First-principles data

CdSc2SnO6 [P-6m2] by DFT (LDA) => E_form -2.6 eV atom⁻¹
BaMnPSb [I4/mmm] by revPBE (remark: doubtful: it includes the strain energy of another functional's geometry) => E_form -0.7 eV atom⁻¹
Re2Al [I4/mmm] by DFT-PBEsol => E_form -0.3 eV atom⁻¹
Ge2Pb3C3Sn2 [P3m1] by rev-vdW-DF2 => E_form 0.9 eV atom⁻¹